According to DFT-r2SCAN, SrTa8O14 (Pbam) has a bulk elastic modulus of 203 GPa. According to strained cells' levels (r2SCAN, without spin-orbit coupling), ZnAg$_{2}$SiO$_{4}$ (Pc) has a valence-band deformation potential of 3.2 eV. According to DFT-HSE06, CaSnO3 (Pnma) has a phonon thermal conductivity along a at 300 K from the BTE with HSE06 force constants of 6.34 W/(m K), a lattice thermal conductivity κ$_{b}$ at 300 K from HSE06 BTE calculations of 6.92 W/(m K), a κ$_{L}$ along c at 300 K (HSE06, phonon BTE) of 6.85 W/(m K), a Λ at κ$_{cum}$/κ$_{L}$ = 0.5 (HSE06 phonon BTE, 300 K) of 38.5 nm, a Tr(κ$_{L}$)/3 of the isotope-pure crystal at 300 K from the phonon Boltzmann equation with HSE06 of 6.77 W/(m K) and a proportion of heat-carrying phonon scattering due to 4-phonon interactions at 300 K (Peierls-Boltzmann equation, HSE06 hybrid functional) of 12.8 %. When it is measured, the thermal conductivity is 3.33 W/(m K) (338.6 K, specimen density 5.08 g/cm3, 0.57% water absorption) and the thermal conductivity is 0.03 W/(cm K) (ceramic, 337.4 K, sample density 5.08 g/cm3, water absorption 0.57%, longitudinal heat flow). At the r2SCAN+U with the gap of HSE06, with independent particles level, Ca3V2O7 (Cmc21) shows an extinction coefficient k of the film at 365 nm of 0.13 and an optical constant n of the film at a wavelength of 365 nm of 2.20.